First-principles data

Formula & Symmetry & Case & Functional & Remark & Result \\
\hline
TaNb$_{3}$AsBi$_{3}$ & Pmm2 & +1.2% uniaxial strain along [010] & HISS & - & D(E) averaged from about 0.2 eV below to about 0.2 eV above E$_{F}$ 0.189 states/eV per atom; strain energy 1.114 meV/atom; applied uniaxial stress (σ > 0 for tension) 1.502 GPa \\
PbCoTi$_{2}$ & F-43m & - & r2SCAN+SOC & - & D(E) averaged from about 0.2 eV below to about 0.2 eV above E$_{F}$ 0.251 states/eV per atom; largest single-site spin moment (m$_{max}$) 1.444 Bohr magnetons; maximum absolute local orbital moment 0.015 Bohr magnetons \\
Rh$_{2}$Zr & P6$_{3}$/mmc & - & PBEsol & - & D(E) averaged from about 0.2 eV below to about 0.2 eV above E$_{F}$ 0.538 states/eV per atom; G$_{VRH}$ 62.19 GPa; aggregate Young's modulus Y (VRH) 169.8 GPa; stiffness matrix element C11 325.9 GPa; stiffness matrix element C12 193.7 GPa; stiffness matrix element C13 120.2 GPa \\
Ca3GaN & Pm-3m & - & rev-vdW-DF2 & - & D(E) averaged from about 0.2 eV below to about 0.2 eV above E$_{F}$ 0.750 states/eV per atom \\
RuAl$_{2}$ & P4/mmm & - & LDA & - & D(E) averaged from about 0.2 eV below to about 0.2 eV above E$_{F}$ 0.186 states/eV per atom \\
W2AlC & P63/mmc & - & r2SCAN & - & D(E) averaged from about 0.2 eV below to about 0.2 eV above E$_{F}$ 0.602 states/eV per atom \\
PtPdScY & Amm2 & - & HSE06 & - & D(E) averaged from about 0.2 eV below to about 0.2 eV above E$_{F}$ 0.504 states/eV per atom; mean carrier speed at the Fermi energy 5.212 10⁵ m/s \\
GaMoTi$_{2}$ & P4/mmm & - & MS1 & - & D(E) averaged from about 0.2 eV below to about 0.2 eV above E$_{F}$ 0.635 states/eV per atom; mean carrier speed at the Fermi energy 3.742 10⁵ m/s \\
AgPtIn$_{2}$ & P4/mmm & - & HISS & - & D(E) averaged from about 0.2 eV below to about 0.2 eV above E$_{F}$ 0.226 states/eV per atom \\
Al$_{3}$In$_{2}$IrSc$_{3}$ & P-62m & - & r2SCAN & - & D(E) averaged from about 0.2 eV below to about 0.2 eV above E$_{F}$ 0.360 states/eV per atom \\
cubic ZrN & - & -0.8% biaxial strain in the (111) plane & r2SCAN-L & - & D(E) averaged from about 0.2 eV below to about 0.2 eV above E$_{F}$ 0.338 states/eV per atom; mean carrier speed at the Fermi energy 9.899 10⁵ m/s; strain energy 2.037 meV/atom; ⟨σ$_{∥}$⟩ (tension positive) -3.377 GPa \\
VTa$_{5}$ & Cmmm & +2.25% biaxial strain in the (010) plane, other dimensions held & PBEsol & - & D(E) averaged from about 0.2 eV below to about 0.2 eV above E$_{F}$ 1.510 states/eV per atom; strain energy 23.23 meV/atom; ⟨σ$_{∥}$⟩ (tension positive) 9.146 GPa \\
Cd$_{5}$La & P6/mmm & - & r2SCAN & - & D(E) averaged from about 0.2 eV below to about 0.2 eV above E$_{F}$ 0.416 states/eV per atom; direction-averaged Drude plasma frequency 4.083 eV; basal-plane Drude plasma energy ħω_p 3.780 eV; Drude plasma energy ħω_p along the c axis 4.629 eV; directionally averaged resistivity–mean free path product 19.53 10⁻¹⁶ Ω m²; ρλ perpendicular to the c-axis 21.67 10⁻¹⁶ Ω m² \\
GaCd$_{2}$AgO$_{4}$ & I-42m & - & r2SCAN+rVV10 & - & D(E) averaged from about 0.2 eV below to about 0.2 eV above E$_{F}$ 0.189 states/eV per atom \\
AlCuZnHf & F-43m & - & HSE06 & doubtful & D(E) averaged from about 0.2 eV below to about 0.2 eV above E$_{F}$ 0.275 states/eV per atom; mean carrier speed at the Fermi energy 6.268 10⁵ m/s \\
RuTaCN & Amm2 & - & r2SCAN+SOC & - & D(E) averaged from about 0.2 eV below to about 0.2 eV above E$_{F}$ 0.480 states/eV per atom \\
RhPtB$_{2}$ & I-4m2 & at 3 GPa & r2SCAN & - & D(E) averaged from about 0.2 eV below to about 0.2 eV above E$_{F}$ 0.448 states/eV per atom; mean carrier speed at the Fermi energy 5.048 10⁵ m/s \\
InPt$_{5}$ & P-62m & - & LDA & - & D(E) averaged from about 0.2 eV below to about 0.2 eV above E$_{F}$ 1.038 states/eV per atom \\
ZrPd2Mg & P63/mmc & - & PBEsol & - & D(E) averaged from about 0.2 eV below to about 0.2 eV above E$_{F}$ 0.641 states/eV per atom; G$_{VRH}$ 41.98 GPa; aggregate Young's modulus Y (VRH) 113.9 GPa; stiffness matrix element C11 187.6 GPa; stiffness matrix element C12 98.92 GPa; stiffness matrix element C13 98.20 GPa \\
Hf$_{3}$Se$_{2}$ & I4/mmm & +1.5% uniaxial strain along [110], other dimensions held & HSE06+D3(BJ) & - & D(E) averaged from about 0.2 eV below to about 0.2 eV above E$_{F}$ 0.263 states/eV per atom; strain energy 4.555 meV/atom; applied uniaxial stress (σ > 0 for tension) 4.775 GPa \\
Pt$_{8}$Co & I4/mmm & +0.75% biaxial strain in the (001) plane & HSE03 & - & D(E) averaged from about 0.2 eV below to about 0.2 eV above E$_{F}$ 0.677 states/eV per atom; spin polarization around the Fermi energy -1.78 %; largest single-site spin moment (m$_{max}$) 2.526 Bohr magnetons; strain energy 1.207 meV/atom; ⟨σ$_{∥}$⟩ (tension positive) 1.715 GPa \\
NiCuP & P4/nmm & - & HISS & - & D(E) averaged from about 0.2 eV below to about 0.2 eV above E$_{F}$ 0.406 states/eV per atom \\
Ir$_{3}$Mo & Pm-3m & - & HSE06 & - & D(E) averaged from about 0.2 eV below to about 0.2 eV above E$_{F}$ 0.649 states/eV per atom; mean carrier speed at the Fermi energy 5.283 10⁵ m/s \\
NiPtGeSi & Pmc2$_{1}$ & - & AM05 & - & D(E) averaged from about 0.2 eV below to about 0.2 eV above E$_{F}$ 0.254 states/eV per atom \\
Bi$_{2}$AuNi & P-3m1 & - & LDA & - & D(E) averaged from about 0.2 eV below to about 0.2 eV above E$_{F}$ 0.486 states/eV per atom \\
CuGaSe2 & P3m1 & on the lattice of CuInSe2 & HSE06 & - & D(E) averaged from about 0.2 eV below to about 0.2 eV above E$_{F}$ 0.102 states/eV per atom \\
Al$_{3}$AgZr$_{2}$ & R-3m & - & GAM & - & D(E) averaged from about 0.2 eV below to about 0.2 eV above E$_{F}$ 0.839 states/eV per atom \\
YRuCu & Imma & +2% biaxial strain in the (001) plane, other dimensions held & HSE06 & - & D(E) averaged from about 0.2 eV below to about 0.2 eV above E$_{F}$ 0.488 states/eV per atom; strain energy 12.80 meV/atom; ⟨σ$_{∥}$⟩ (tension positive) 5.671 GPa \\
VNb2Rh3 & P4/mmm & - & r2SCAN & - & D(E) averaged from about 0.2 eV below to about 0.2 eV above E$_{F}$ 0.918 states/eV per atom \\
Al$_{4}$GaRhSc & P4/mmm & - & HSEsol+SOC & - & D(E) averaged from about 0.2 eV below to about 0.2 eV above E$_{F}$ 0.222 states/eV per atom \\
Ru2Pt & P63/mmc & - & optB88-vdW & - & D(E) averaged from about 0.2 eV below to about 0.2 eV above E$_{F}$ 1.165 states/eV per atom \\
Ag$_{2}$CaGe$_{2}$ & I4/mmm & on the lattice of CaNi2Ge2 & r2SCAN & - & D(E) averaged from about 0.2 eV below to about 0.2 eV above E$_{F}$ 0.226 states/eV per atom; direction-averaged Drude plasma frequency 6.135 eV; basal-plane Drude plasma energy ħω_p 5.747 eV; Drude plasma energy ħω_p along the c axis 6.846 eV; directionally averaged resistivity–mean free path product 13.56 10⁻¹⁶ Ω m²; ρλ perpendicular to the c-axis 15.45 10⁻¹⁶ Ω m² \\